DFT-PBEsol run on amorphous solid Ru₆₀Si₁₅O₂₅, melt-quenched (remark: its elements have begun to separate, so it may depend on the cell's size; not fully relaxed; a learned potential made the glass) finished: typical nearest-neighbour Si–Si separation = 2.96 angstrom, typical distance from Si to its nearest O neighbor = 1.65 angstrom, typical distance from Si to its nearest Ru neighbor = 2.43 angstrom, typical nearest-neighbour O–O separation = 2.56 angstrom, typical distance from O to its nearest Ru neighbor = 2.20 angstrom, typical nearest-neighbour Ru–Ru separation = 2.50 angstrom